DFT results

formula	space group	system	theory	remark	result	measured
3R-MoS$_2$	-	-0.75% biaxial strain in the (0001) plane	GW (G₀W₀@PBE)	-	calculated smallest direct gap 2.405 eV	-
rhombohedral H$_2$TiWO$_6$	R3, #146	-	PBEsol	-	average volume per atom 8.4 Å³/atom	-
vacancy-ordered double perovskite PtCs$_2$Cl$_6$	-	-	PBEsol	-	Poisson's ratio (Hill) 0.259; polycrystalline longitudinal sound velocity 2.239 km s⁻¹; aggregate shear-wave velocity V$_S$ 1.277 km s⁻¹; Debye temperature (elastic) 137.1 K	-
AlBP2	Pm	-1% uniaxial strain along [001]	PBE	-	largest B–ligand distance in the first coordination shell 2.213 Å; mean ε$_{trans}$ 0.200 %	-
NbMoPt2	Pm	-2% biaxial strain in the (001) plane	MACE-MPA-0 (machine-learned potential)	-	strain energy E$_s$ 13.83 meV per atom; ⟨σ$_∥$⟩ (tension positive) -6.912 GPa	-
monoclinic WHfO$_5$	Pm, #6	-	PBE	-	calculated bandgap 0.46 eV	-
trigonal TiSi$_2$C$_2$Sn	P3m1, #156	-	rev-vdW-DF2	-	density 4.759 g/cm3; average nearest-neighbor distance 2.075 Å; cell parameter a 3.105 Å; c 10.31 Å; mean distance between the Ti site and its first-shell neighbors 2.677 Å	-
tetragonal Cu$_2$Co	I4/mmm, #139	-1% biaxial strain in the (110) plane	PBEsol	-	net magnetization 0.53 μB/atom	-
orthorhombic Sn$_2$CoAg$_5$	Pmm2, #25	at 2.5 GPa	PBE	-	calculated bandgap 0.00 eV	-
Ba2ScSbO6	P4/mmm	P4/mmm order with 33% unlike pairs	r2SCAN	-	average volume per atom 14.0 Å³/atom	-
orthorhombic ordered MoSe$_{1.5}$Te$_{0.5}$	Imm2, #44	-	r2SCAN+D3(BJ)	-	cell parameter a 3.359 Å; b-axis lattice constant 26.71 Å; c 5.811 Å; density 7.088 g/cm3; average nearest-neighbor distance 2.559 Å; min. Se–1NN distance 2.519 Å	-
WMo3S7Se	P3m1	+2% biaxial strain in the (0001) plane, other dimensions held	GFN1-xTB (tight binding)	doubtful: it relaxed to a cell whose proportions differ from the given one's by over 8%	strain energy E$_s$ 8.421 meV per atom; ⟨σ$_∥$⟩ (tension positive) 3.642 GPa	-
orthorhombic TiSiO$_4$	Cmmm, #65	-	LDA	-	frequency of the lowest Γ-point optical mode (negative values denote imaginary frequencies) 124.7 cm-1	-
tetragonal HgCd$_2$Te$_3$	I$\bar{4}$m2, #119	-	PET-OMat-S (machine-learned potential)	-	formation enthalpy -0.36 eV per atom	-
rhombohedral ordered GeS$_{0.5}$Se$_{0.5}$	R$\bar{3}$m, #166	-	optB88-vdW	-	bulk modulus 59 GPa	-
gamma-Si$_3$N$_4$	-	+2.4% biaxial strain in the (001) plane	GFN1-xTB (tight binding)	-	calculated bandgap 4.12 eV	unstrained Si3N4 (c (cubic), Fd-3m): band gap = 4.8 eV
Ga2Al3As4Sb	R3m	-	GFN1-xTB (tight binding)	-	average volume per atom 23.4 Å³/atom	-
monoclinic ordered Rb$_{0.5}$Na$_{0.5}$BiO$_2$	C2, #5	-	PBE	-	average volume per atom 21.6 Å³/atom	-
NiFe	Pm-3m	-	PBE	-	density 8.149 g/cm3; average nearest-neighbor distance 2.475 Å; cell parameter a 2.858 Å; shortest interatomic distance involving Ni 2.475 Å	NiFe (tetrataenite, P4/mmm): density = 8.275 g/cm³ (calculated from cell)
YScBN3	P3m1	-	r2SCANh	doubtful: the step to a band edge, which was taken from another method's bands, may not hold here	calculated bandgap 1.04 eV	-
scheelite HfGeO$_4$	-	-	RPBE	doubtful: it includes the strain energy of another functional's geometry	formation enthalpy -2.35 eV per atom	-
tetragonal RhBaSrO$_4$	I4mm, #107	+1.2% biaxial strain in the (001) plane	PBEsol	-	cell parameter a 3.976 Å; c 12.83 Å; density 6.416 g/cm3; average nearest-neighbor distance 2.158 Å; min. Sr–1NN distance 2.541 Å; largest Sr–ligand distance in the first coordination shell 2.818 Å	-
rock salt YS	Fm$\bar{3}$m, #225	-	PET-OMAD-S (machine-learned potential)	without LO-TO splitting	ω$_{max}$(Γ) 295 cm-1	-
hexagonal WGaN$_2$	P6$_3$/mmc, #194	-	WC	-	N(E) within ~0.4 eV of E$_F$ 0.351 states/eV per atom	-